Computed values

At the HSE06 hybrid DFT level, the point defect B<sub>As</sub> in AlAs (charge state -2) shows a B-Al bond length (4 nearest Al atoms) of 2.08 angstrom and a B–Al bond-stretching stiffness for each of the 4 Al atoms closest to B of 8.0 eV/Å².